Simulation summary

(2×1)-reconstructed Si(100) surface with each dimer atom capped by one Cl, F atom (bonded to Si of the surface; 2.0 Å below the adsorbate-free surface's top heavy atom) of reacted SF4 (split into F2S (with no bond to the surface) and 2 × F (on Si)), coverage 0.85 × 10¹⁴ cm⁻² by r2SCAN+rVV10 (remark: other products may be lower) => bond length F-Si (to the surface) 1.62 Å